DFT results

Task: estimate the ωB97M-V//ωB97X-D3(BJ) result for the gas-phase dissociative ionization e⁻ + Fe(C2H4)(CO)3 → Fe(C2H4)(CO)2⁺ + CO + 2 e⁻ (remark: not checked against measurements; far from the other functionals; a ground state's spin is unsure).
Answer: thermochemical onset at 0 K 7.39 eV